First-principles data

When an O atom (bonded to 1 Ga and 3 Zn; 3.60 Å from the defect) at interstitial H (charge +1; as a hydroxyl; nearest metals Zn at 2.4 Å, Zn at 2.5 Å, Zn at 2.7 Å, Ga at 2.9 Å and In at 2.9 Å) in amorphous InGaZnO_x (In/Ga/Zn molar ratio 1/3/6) is calculated with r²SCAN (remark: not checked against measurements; a learned potential made the glass; without the cell's charged background, about 0.2 eV higher per unit of positive charge; with the core hole its sign may differ), the initial-state ΔBE(O 1s) vs. the O mean in the defect-free film is 0.35 eV and the initial-state chemical shift of the O 1s XPS binding energy from the same atom's defect-free value is 0.20 eV.